According to PBEsol ΔSCF on r²SCAN+rVV10 geometries, a surface Hf atom (bonded to 4 O and 2 F, and to O of the adsorbate; 1.1 Å below the adsorbate-free surface's top heavy atom) beside adsorbed atomic O on monoclinic HfO2(001) after fluorination, with 7.6 F atoms/nm² in bridge sites (adsorption density 0.95 nm⁻²) (remark: its lab check passed, but had no case like this; one of several forms of this termination; the surface is metastable, as it has a lower form; less sure for a transition metal in a compound) has a core-level Hf 4f7/2 binding-energy shift (relative to the substrate's own line) of 0.47 eV.